Computed values

Formula, System, Theory, Remark, Stable charge state at the Si VBM [e], q at EF = E_CBM of Si [e]
model 3 of an N-containing O vacancy near the interface of SiO2 on Si(001), 1.8 Å into the amorphous SiO2 from interface 1, TASK, one site in one model; shallow levels aren't counted; includes a wider rearrangement of the stack; the defect moves or rebonds away from this site; its depth differs with its charge, 1, -1